Simulation summary

Q: What does HISS give for a W vacancy near the interface of a-HfO2 on single-layer WS2 (3.1 Å from interface 2 on the monolayer WS2 side, 6-fold S-coordinated site) (remark: one site in one model; a metastable level in HSE06; the carrier is trapped on other atoms nearby; not converged with the cell's size; the same calculation in HSE06 missed its lab check)?
A: The transition level above valence band of monolayer WS2 (+1/0) is 0.82 eV.